DFT results

1. hexagonal BN (boron nitride) (No. 186), wurtzite-type, sheared along [1-100] on (0001) with the remaining stresses relaxed to zero: r2SCAN (remark: on a k-mesh that may miss the band edges) calculated band gap (at 0% shear strain) 5.72 eV, calculated band gap (at 1.4% shear strain) 5.71 eV, calculated band gap (at 3.5% shear strain) 5.66 eV, calculated band gap (at 7% shear strain) 5.54 eV, calculated band gap (at 10.5% shear strain) 5.42 eV, calculated band gap (at 14% shear strain) 5.22 eV
2. CeO2 (Fm-3m), cleavage on the (311) plane, fluorite-type structure, cut between atomic planes 0.82 Å apart, with O outermost on both sides: r2SCAN (remark: on a k-mesh that may miss the band edges) calculated band gap (at a rigid opening of 0.15 Å) 2.10 eV, calculated band gap (at a rigid opening of 0.3 Å) 1.90 eV, calculated band gap (at a rigid opening of 0.45 Å) 1.69 eV, calculated band gap (at a rigid opening of 0.6 Å) 1.52 eV, calculated band gap (at a rigid opening of 0.64 Å) 1.48 eV, calculated band gap (at a rigid opening of 0.8 Å) 1.34 eV